Computed values

crystal	symmetry	system	expt.	functional	remark	low-frequency dielectric constant
AgRb2Cs3Sb2	R-3m	-	-	DFT (PBEsol)	-	14.5
CsVOBrCl3	P1	-2% biaxial strain in the (100) plane	-	DFT (r2SCAN)	doubtful	6.4
TaAlCa2O6	R-3	-	Ca(Al0.5Ta0.5)O3 (alloy, perovskite, P21/c): static permittivity 20 (ceramic, microwave frequency)	DFT (r2SCAN)	-	34.8
BeTe	P4_2/mnm	uniaxial [110] strain of -2%	-	r²SCAN+D4	-	7.9
tetragonal LaSeF	-	-	-	DFT (r2SCAN)	-	17.5
CdAlPSe	R3m	-	-	DFT (PBEsol)	-	10.8
ZnMgCdSSe2	Cc	-	-	DFT (PBEsol)	-	9.0
Sc2CuLiSe4	I-42m	-	-	DFT (PBEsol)	-	9.7
AgRb2Sb	Cmcm	-	-	DFT (r2SCAN)	-	10.3
SrGeCl6	Fm-3m	-	-	DFT (PBEsol)	-	9.2
Na3PSe3S	R3m	-	-	DFT (r2SCAN)	-	10.7
IrNaK2H6	Fm-3m	+1.6% isotropic strain within the (110) plane	-	DFT (r2SCAN)	-	8.5
ScLuO2S	P4mm	at the lattice parameters of LaScO2S	-	DFT (r2SCAN)	-	40.3
Ti2Ge5C7	R3m	-	-	DFT (r2SCAN)	-	15.1
Ca4PTe2Cl	I4/mmm	-	-	DFT (r2SCAN)	-	15.0
HgLi2Br4	I-42m	under an applied pressure of 1 GPa	-	DFT (PBEsol)	-	6.8
NbCuO3	C2/m	-	-	DFT (r2SCAN)	doubtful	18.3
Ag2TaAsO6	P-1	on the lattice of Ag2VAsO6	-	DFT (PBEsol)	-	15.7
CdZn3S4	Amm2	+1.6% biaxial strain in the (001) plane	-	DFT (r2SCAN)	-	9.0
wurtzite CdS	P63mc	-1% uniaxial strain along [0001]	unstrained CdS (wurtzite, P63mc): static permittivity 9.12 (one of two values listed)	DFT (r2SCAN)	-	8.9
Bi2VSbO8	I-4	-	-	r²SCAN+D3(BJ)	-	43.7
Zn2BeTe3	Imm2	-	-	DFT (PBEsol)	-	10.5
PdRb2Cl2FBr	Amm2	-	-	DFT (PBEsol)	-	5.5
GaIn3Mg2O8	R-3m	-1.2% isotropic strain within the (11-20) plane	-	DFT (PBEsol)	-	10.0